DFT results

When the (110) surface of YAgCuIn [F-43m] (4.8 Å film) is calculated with HSE06, the computed band gap is 0.0 eV.

When Hf4MnRh3 [P4/mmm] is calculated with PBEsol, the computed band gap is 0.0 eV.

We ran HSEsol on a sheet of W2SeTe3 [Cm] (1 layer) and found that its computed band gap is 1.6 eV.

When TiNbRuAl5 [P4/mmm] is calculated with PBEsol, the computed band gap is 0.0 eV.

When Co6Pd [I4/mmm] is calculated with vdW-DF, the computed band gap is 0.0 eV.

We ran HISS on Rh6Al6SiGe2 [R-3] and found that its computed band gap is 0.0 eV.

We ran HSE03 on an isolated sheet of CoCrS2Br2 [P21/m] (2-layer slab) and found that its computed band gap is 1.5 eV.

We ran PBEsol on the (010) SrGaP surface [Pnma] (9.1 Å slab) and found that its computed band gap is 0.0 eV.